A15 V3Al, Cr on the Al site, 1/8 substitution by r²SCAN → DOS within ~0.4 eV of EF 1.108 states/eV per atom, near-EF spin polarization -12.84 %, total spin magnetic moment of the cell 11.64 Bohr magnetons, largest local magnetic moment (spin contribution) 1.615 Bohr magnetons
Al10 Hf1 Ni2 Sc1 (space group I4/mmm) by MS-PBEl → DOS within ~0.4 eV of EF 0.343 states/eV per atom
Co2 Ni1 Pt2 (space group Amm2) by GGA-PBEsol (remark: doubtful: it relaxed to a cell whose proportions differ from the given one's by over 8%) → formation energy from the elements -0.05 eV atom⁻¹
Al1 Zn4 (space group R-3m), (0001) surface, slab thickness = 10.9 Å by vdW-DF3-opt1 (remark: doubtful: it includes the strain energy of another functional's geometry) → surface formation energy 0.82 J/m2
Y3ZnGa3Ge2 (space group P-62m), (10-10) surface, 18.3 Å film by GGA-PBEsol → surface formation energy 1.15 J/m2
Co3 Fe1 Pd3 (space group Imm2), (010) surface, slab thickness = 7.1 Å by HSE06 → net magnetic moment μ 1.50 Bohr magnetons per atom
Co3 Fe4 Ni2 Pt1 (space group P4mm), (110) surface, slab thickness = 6.0 Å by MACE-MPA-0 (machine-learned potential) → surface formation energy 2.08 J/m2
Pd3 Rh1 Te6 (space group R3), Cl on the Te site (site 2 of 2), 1/18 substitution by GGA-PBEsol → cell parameter along the c axis 16.16 Å, mean distance between the dopant and its 4 nearest neighbours 2.787 Å, ΔV_atom/V_atom -1.068 %
B2 VRu (space group Pm-3m), Pb on the vanadium site, 1/16 substitution by HSE03 → DOS within ~0.4 eV of EF 1.011 states/eV per atom
Ge1 O8 Si1 Zn4 (space group I-4) by MGGAC → effective mass of electrons 0.32 m₀
Y3CuAl3Si2 (space group P31m), Sn substituting for Al, 1 in 9 by v2-sregTM → DOS within ~0.4 eV of EF 0.387 states/eV per atom
Al10 Nb3 Ti3 (space group Cmmm), neutral Ti-on-Al antisite defect (next to 8 Al and 4 Nb), 32-site supercell by HISS → DOS within ~0.4 eV of EF 0.372 states/eV per atom